We ran r2SCAN+rVV10 on La₂BiO₂(101) on a CoPt(100) substrate and found that its work of separation (WoS) is 2.29 J/m2, its shortest nearest-neighbour distance across the interface is 2.56 Å and its work function of La₂BiO₂ minus that of CoPt is -1.40 eV.
We ran DFT-r2SCAN on a-La₀.₇P₀.₃O₁.₈ on GaN (remark: a learned potential made the glass) and found that its density ρ of the insulating film is 5.143 g/cm3 and its ion-clamped dielectric constant of the insulator is 3.423.
We ran DFT-r2SCAN on a-Tm₀.₈Ta₀.₂O₁.₇ on 4H-SiC (remark: a learned potential made the glass) and found that its density ρ of the insulating film is 9.085 g/cm3 and its ion-clamped dielectric constant of the insulator is 3.958.
When P63/m Nb3Te4(11-20) on P63/mmc Sc2O2S(0001) is calculated with r2SCAN+rVV10, the shortest nearest-neighbour distance across the interface is 1.98 Å and the interfacial dipole is 0.78 eV.